crystal & symmetry & case & method & remark & result \\
\hline
Ag & Fm-3m & dissolved Sb & PBEsol on r2SCAN geometries & the same calculation in r2SCAN missed its lab check on differences between solutes & equilibrium E_a for diffusion via vacancies, from the ground-state site 1.60 eV \\
a single Mn adatom at a close-packed step of V(110) & - & - & transition-state theory on PBEsol & the same calculation in r2SCAN+rVV10 missed its lab check on barriers; functionals disagree on its spin & intralayer hop rate per path on the terrace, 25 °C 3.2e+09 s⁻¹; intralayer hop rate per path on the terrace, 100 °C 1.2e+10 s⁻¹; intralayer hop rate per path on the terrace, 250 °C 5.4e+10 s⁻¹ \\
t-phase ZrO2 (P42/nmc) with 12.5% Pr (cation-site basis) and 3.12% compensating O vacancies (O-site basis) & - & zero external stress, random alloy modelled by one Zr28Pr4O62 SQS & hybrid DFT (HSE06) & not checked against measurements & smallest of the three pseudocubic lattice parameters 5.146 Å; intermediate pseudocubic lattice constant 5.149 Å; longest pseudocubic lattice parameter 5.196 Å \\
Tl-doped InGaZnO4 (R3m, 11.1% of Zn sites substituted, 1.4×10²¹ cm⁻³) & - & periodically doped crystal, Ga and Zn segregated by layer, neutral dopants, cell held at the pristine r2SCAN size and shape, no spin-orbit interaction & LAK on r2SCAN geometries & not checked against measurements & Fermi energy referenced to the CBM (RBA, dopant-free host, same electron density) 1.309 eV; DOS at the Fermi level in the rigid-band approximation (undoped host, same electron density) 2.1e+21 per eV per cm³ \\
amorphous 3:1:1 indium-gallium-zinc oxide & - & In atom (bonded to 5 O; 3.36 Å from the defect) at an O vacancy (charge +2; the missing O was bonded to 2 In and 1 Ga; nearest metals Ga at 1.8 Å, In at 2.0 Å, In at 2.5 Å, In at 3.4 Å and Zn at 3.5 Å) & HSE06 on r2SCAN geometries & such values missed their lab check, which had only other elements; a learned potential made the glass; includes a lasting rearrangement of the glass & ¹¹⁵In NMR quadrupolar coupling parameter C_Q -147 MHz \\
N2O on the bare Y2O3(111) surface, bixbyite structure & - & undissociated, 0.52 molecules/nm² & HSE06-D3//r2SCAN+rVV10 & - & adsorption energy, negative when adsorption is favourable -0.53 eV \\
theta-Al2O3 & C2/m & Si on Al's site, on the Al site with 4 O neighbours at a mean 1.77 Å, net spin 0 μB at charge +1 and 1 μB at charge 0 & DD-r2SCAN & one charge is never the lowest (negative U); such values missed their lab check & vertical defect-to-conduction-band transition energy, initial charge 0 3.99 eV; photon energy of vertical emission on hole capture at charge 0, if radiative 4.66 eV \\
amorphous GaZnO_x (Ga/Zn = 1/5) & - & Zn atom (bonded to 4 O; 2.56 Å from the defect) at an O vacancy holding two H (charge +2; as one H on metal and a hydroxyl; the missing O was bonded to 4 Zn; nearest metals Zn at 1.9 Å, Zn at 1.9 Å, Zn at 2.3 Å, Zn at 2.9 Å and Zn at 3.1 Å) & DFT (r2SCAN) & not checked against measurements; a learned potential made the glass; without the cell's charged background, about 0.2 eV higher per unit of positive charge; with the core hole its sign may differ & initial-state ΔBE(Zn 1s) vs. the Zn mean in the defect-free film 0.37 eV; defect-induced initial-state shift in the Zn 1s binding energy of the same atom 0.09 eV \\
diamond cubic Si & - & Au–Bi defect pair (Au(Si)–Bi(Si)), charge +1, spin 3/2, about C3v symmetry, nucleus: Si with 4 Si at 2.34 to 2.36 Å, 6.4 Å from the atom with the most spin, mean of 3 alike & PBEsol on HSE06 geometries & the ground state is unsure; not a gapped ground state in this method; the isotropic part lacks core polarization & isotropic hyperfine constant a(²⁹Si) -1.23 MHz; axial component b of the ²⁹Si hyperfine tensor (A∥ = a + 2b) -1.09 MHz \\
gaseous CH2FCH2F & - & name: 1,2-difluoroethane & binary-encounter-Bethe (BEB) theory on G0W0 levels//ωB97X-D3(BJ) & this method missed its lab check & peak value of the total electron ionisation cross-section Q_ion 7.30 Å² \\
monoclinic ZrO2 & P21/c & Al on Zr's site next to Sr on Zr's site, in its lowest form at each charge & DD-r2SCAN & not checked against measurements & lowest principal value of the elastic dipole tensor for q = -3, E_F = E_VBM (positive = expansive) 1.3 eV; intermediate principal component of the defect elastic dipole in charge state -3, Fermi energy at the valence-band maximum, positive for a defect that expands the host 8.7 eV; maximum eigenvalue of the elastic dipole tensor P_ij for q = -3 and E_F = E_VBM (positive = expansive) 26.9 eV \\
the reaction SiN(CH2CH(CH3)(O))(CH3)2* → dmap* + Si* on Ni(111) & - & dmap: 1-dimethylamino-2-propoxide & r2SCAN+rVV10//rev-vdW-DF2 & not checked against measurements & ΔE of reaction with adsorbates at infinite separation -0.37 eV \\
abstraction (PhEt)Ru(C4H6) + O → Ru(cyclo[C(CHCH3)CHCHCHCHCH])(CH2CHCHCH2) + OH in the gas phase & - & PhEt: ethylbenzene & transition-state theory with Eckart tunneling on ωB97M-V//ωB97X-D3(BJ) (ωB97X-V for some structures) & not checked against measurements; in ωB97M-V at 300 °C it's limited by collisions, so only an upper bound; overstated, as the saddle lies below the reactants; the pair may be trapped as a complex & log10 of the reaction efficiency k/k_coll at 100 °C in the high-pressure limit 0.0; log10 of the reaction efficiency k/k_coll at 200 °C in the high-pressure limit 0.0; log10 of the reaction efficiency k/k_coll at 300 °C in the high-pressure limit 0.0; log10 of the reaction efficiency k/k_coll at 400 °C in the high-pressure limit 0.0 \\
ZnMgO2 & #26 & Ni-for-Mg substitution (Ni(Mg)), ordered alloy, under the most favorable growth conditions for the defect, Δμ_Ni = 0 eV and Δμ_Mg = -3.41 eV relative to the elemental phases & r2SCAN with HSE06 band edges & the host itself is unstable; the chemical potentials are unsure; not checked against measurements & charge-state +1 formation energy (E_F at the VB maximum) -1.20 eV; charge-state 0 formation energy (E_F at the VB maximum) 0.70 eV; charge-state -1 formation energy (E_F at the VB maximum) 5.23 eV; formation energy with the Fermi level at midgap 0.70 eV \\
W-doped MgZnO2 (Pmc2₁), 6.25% W_Zn, 1.3×10²¹ cm⁻³ & - & ordered alloy, periodic array of neutral dopants, at the undoped r2SCAN lattice, second-lowest competing form, site symmetry 1 & DFT (r2SCAN) & not checked against measurements & energy relative to the preferred form with site symmetry 1 0.24 eV; average W nearest-neighbor distance 2.025 Å; length of the shortest bond to tungsten 1.937 Å; d_max(W–NN) 2.259 Å; W offset from the regular lattice position 0.35 Å; total magnetization per dopant atom 2.9 μ_B \\
CoSi2 & Fm-3m & antisite disorder, long-range order parameter 0.89, where 1 is ordered and 0 random, begun with parallel moments & DFT-PBEsol & - & g(E_F), electronic density of states per atom at the Fermi level 0.34 states/(eV atom); per-atom energy increase over the pristine crystal 0.077 eV/atom \\
substitutionally doped 2H-MoTe2 (P63/mmc, N on Te, site fraction 6.25%, N_N = 1.6×10²¹ cm⁻³) & - & layered bulk, neutral dopants in a periodic supercell, undoped r2SCAN+rVV10 lattice parameters, without SOC & TASK on r2SCAN+rVV10 geometries & not checked against measurements & separation of the K conduction valley above the conduction band edge in the pristine host 0.027 eV; E_v − E_v,K (undoped host) 0.040 eV \\
rhombohedral AlLaO3 & #167 & Li-for-La substitution (Li(La)) & DD-RSH-CAM & - & minimum Li–O interatomic distance in charge state 0 2.10 Å; Δr(Li) from the lattice site, q = 0 0.57 Å; minimum Li–O interatomic distance in charge state -1 2.05 Å; Δr(Li) from the lattice site, q = -1 0.82 Å; minimum Li–O interatomic distance in charge state -2 2.10 Å; Δr(Li) from the lattice site, q = -2 0.62 Å \\
one bromine atom introduced into the amorphous Ru50Ta50 structure & - & in one cell, at the most stable site, with nearby atoms Ru 2.43, Ru 2.56, Ta 2.57, Ru 2.58, Ta 2.72, Ta 2.73 Å away & DFT (r2SCAN) & a learned potential made the glass & q_Bader(Br) -0.61 e; approximate partial atomic volume of bromine 19.8 Å3; largest displacement of any host atom (here Ru) 1.42 Å \\
reaction Al(CH3)2Cl* → Al(CH3)Cl* + CH3* on Al/Ni-terminated NiAl(110) precovered with 3.0 Me-amd per nm² & - & 1.64 nm² cell, Me-amd: N,N'-dimethylacetamidinate & harmonic transition-state theory on rev-vdW-DF2 & this method missed its lab check on clean surfaces' barriers; any barrier to entering the layer is left out; may be too fast, as any rise to the separated fragments isn't counted & log10 of the probability of reaction per impinging gas molecule at 300 °C, provided the layer does not block it -9.3 \\
pre-reactive complex for the oxidative addition reaction RhCl(CO)2 + Cl2 → RhCl3(CO)2 in the gas phase & - & spin multiplicity 1 & ωB97X-D3(BJ) & - & length of the Cl-Cl bond cleaved in the reaction 2.00 Å; Mayer bond order of the Cl-Cl bond cleaved in the reaction 1.05; Rh–Cl bond length (shorter bond formed by the reaction) 2.41 Å; MBO of the shorter Rh–Cl bond formed by the reaction 0.36; Rh–Cl bond length (longer bond formed by the reaction) 3.67 Å; Mayer BO of the longer Rh-Cl bond created by the reaction 0.00 \\
amorphous In-Ga oxide (In:Ga = 1:5) & - & O atom (bonded to 3 Ga; 2.50 Å from the defect) at an O vacancy (charge 0; the missing O was bonded to 4 Ga; nearest metals Ga at 1.9 Å, Ga at 1.9 Å, Ga at 2.4 Å, Ga at 2.8 Å and Ga at 3.1 Å) & HSE06 on r2SCAN geometries & such values missed their lab check; a learned potential made the glass; includes a lasting rearrangement of the glass & C_Q (e²qQ/h) of ¹⁷O 5.45 MHz \\
short-circuited capacitor of tetragonal P4mm PbTiO3(001) with Co-terminated CoAl(001) electrodes & - & 16 cation planes thick, TiO2 bottom and PbO top terminations, CoAl electrodes in the CsCl structure coherently strained to the film, atomically sharp monodomain model, downward polarization (away from the top interface) & PBEsol with a finer k-mesh on r2SCAN+rVV10 geometries & the same calculation in HSE06 missed its lab check; sensitive to spin; carriers spilled into the film in r2SCAN+rVV10, so barriers and fields reflect a pinned band edge, not the interface & electron Schottky barrier height with polarization pointing away from the interface 0.53 eV; n-type SBH (polarization into the interface) -0.28 eV; p-type Schottky barrier with polarisation pointing away from the interface 1.12 eV; Schottky barrier for holes Φ_Bp (P toward the contact) 1.93 eV \\
dissociation of adsorbed SiI3OCH(CH3)2 into adsorbed SiI2OCH(CH3)2 and I on Si/Ti-terminated C54 TiSi2(131) (a < b < c setting) & - & - & harmonic transition-state theory on rev-vdW-DF2 & this method missed its lab check on barriers; it probably has a faster way to split & log10 of the site-normalized backward rate constant in s⁻¹ at unit coverages, 300 °C 1.5; reactive sticking coefficient at 300 °C (log10) 0.0 \\